crystal & space group & method & worst-axis resistivity scaling figure of merit ρ0 × λ [×10⁻¹⁶ Ω m²] \\
\hline
CaRh3GaSi & P-6m2 & r2SCAN & 33.5 \\